| formula | symmetry | case | functional | result |
|---|---|---|---|---|
| cubic BaSnO3 | Pm-3m | - | DFT (PBE) | formation energy per atom -2.1 eV per atom |
| lutetium scandium oxide(11-20) slab | P3m1, trigonal | 5.1 Å thin film | DFT-LDA | calculated E_gap 2.6 eV |